DFT results

hybrid DFT (HSE06) predicts that FeCo7 [P-6m2] (remark: doubtful: the cell isn't fully relaxed) has an average volume per atom of 12 Å³/atom.